EuTiO2S (P4/mmm)
functional: MACE-MPA-0 (machine-learned potential)
G$_{Hill}$: 71.30 GPa
modulus of elasticity (Hill average): 182.1 GPa
single-crystal elastic constant C11: 276.1 GPa
single-crystal elastic constant C12: 135.6 GPa
single-crystal elastic constant C13: 54.02 GPa
single-crystal elastic constant C33: 215.4 GPa

Ge2 Pb1 Si1 (P3m1, #156), -0.8% biaxial strain parallel to (0001)
functional: PBE
volume: 27.0 Å3/atom

Al4 S1 Se1 Te2 (P3m1, #156)
functional: PBE+D3(BJ)
volume: 26.6 Å3/atom

WMoTe4, sheet, +1.5% uniaxial strain in its plane, at right angles to a shortest lattice vector, other dimensions held
functional: PBEsol
EA: 3.75 eV